According to DFT-PBEsol, CdHgS2Se2Zn2 (space group P3m1, no. 156) (3 + 3 superlattice) has an electron effective mass of 0.07 m₀. According to revPBE, cubic aluminum phosphide has an electron effective mass of 0.34 m₀. At the DFT-PBE level, LaScAg2O4 (space group P2/m) (1 + 1 superlattice) shows an electron effective mass of 0.68 m₀. According to PBE+D3(BJ), BaSrCa2N2Cl2 (space group R3m) (1 + 1 superlattice) has an electron effective mass of 0.86 m₀. At the DFT-PBE level, Zn4TeSeS2 (space group P-4m2) (3 + 3 superlattice) shows an electron effective mass of 0.12 m₀. According to PBE+D3(BJ), CdMgS2Se2Zn2 (space group P3m1, no. 156) (2 + 2 superlattice) has an electron effective mass of 0.14 m₀. According to rev-vdW-DF2, Mo2SeTe7W2 (space group Pm, no. 6) (2 + 2 superlattice) has an electron effective mass of 0.54 m₀. At the DFT-PBE level, ScAlB2N4 (space group P3m1) (3 + 3 superlattice) shows an electron effective mass of 1.29 m₀. At the GLLB-SC level, ideal β-cristobalite GeO2 (space group Fd-3m) shows an electron effective mass of 0.38 m₀. At the DFT-r2SCAN level, ferroelectric lithium niobate (remark: doubtful) shows an electron effective mass of 1.47 m₀. At the DFT-PBE level, yttrium tantalate (YTaO4) (space group I-4m2, no. 119) (remark: doubtful) shows an electron effective mass of 0.49 m₀. At the DFT-PBE level, BaSrZrSnO6 (space group Pmmm) (1 + 1 superlattice) shows an electron effective mass of 0.40 m₀. At the DFT-PBEsol level, CsKP2Sn2 (space group P3m1, no. 156) (1 + 1 superlattice) shows an electron effective mass of 0.13 m₀. At the DFT-PBE level, magnesium metasilicate (MgSiO3) (space group C2/m, no. 12) shows an electron effective mass of 0.38 m₀. At the DFT-PBE level, Al2As2In2PSb (space group Pmm2, no. 25) (3 + 3 superlattice) (remark: doubtful: the gap is so narrow that the bands may be inverted) shows an electron effective mass of 0.05 m₀. According to DFT-PBEsol, AlAsBN (space group P3m1, no. 156) has an electron effective mass of 0.26 m₀. At the DFT-PBE level, Al2InGaP2As2 (space group R3m) (2 + 2 superlattice) shows an electron effective mass of 0.10 m₀. At the BLYP level, InPSZn (space group R3m, no. 160) shows an electron effective mass of 0.07 m₀. According to DFT-r2SCAN, cubic perovskite lanthanum aluminate has an electron effective mass of 0.56 m₀. At the RPBE+D3 level, Al4AsP2Sb (space group I-4, no. 82) (remark: doubtful) shows an electron effective mass of 0.27 m₀. According to DFT-PBE, BrClCsISn (space group Pmmm, no. 47) (1 + 1 superlattice) has an electron effective mass of 0.71 m₀. According to DFT-PBEsol, ClCsI2Sn (space group P4/mmm, no. 123) (remark: doubtful: the gap is so narrow that the bands may be inverted) has an electron effective mass of 0.07 m₀. According to SCAN, Ca2SeTe (space group P4/mmm, no. 123) (1 + 1 superlattice) (remark: doubtful) has an electron effective mass of 0.36 m₀. According to PBE+U, FeSSe (space group P2/m, no. 10) (1 + 1 superlattice) (remark: doubtful) has an electron effective mass of 0.69 m₀. According to DFT-r2SCAN, Al2CsF8K (space group P-4m2, no. 115) (2 + 2 superlattice) has an electron effective mass of 0.56 m₀. According to DFT (LDA), rock-salt strontium sulfide (space group Fm-3m, no. 225) has an electron effective mass of 0.45 m₀. According to DFT-PBEsol, AlGaP2 (space group Pmc21, no. 26) has an electron effective mass of 0.31 m₀. According to DFT-PBEsol, HfZrTiSnO8 (space group P2) (1 + 1 superlattice) has an electron effective mass of 2.92 m₀. According to mBJ, ZrSnHf2O8 (space group Cmmm) (1 + 1 superlattice) has an electron effective mass of 0.86 m₀. According to DFT-PBEsol, AlAs4Ga2In (space group P-4m2, no. 115) (2 + 2 superlattice) has an electron effective mass of 0.03 m₀. At the DFT-PBE level, LiSScSe (space group P3m1, no. 156) (4 + 4 superlattice) (remark: doubtful: differences from other cells or methods may come from unequal k-meshes, smearings or other settings) shows an electron effective mass of 1.18 m₀. At the DFT-PBEsol level, LiNaNbO6Ta (space group R3, no. 146) (2 + 2 superlattice) (remark: doubtful: the result may have an error that comes from the set-up or the analysis) shows an electron effective mass of 1.00 m₀.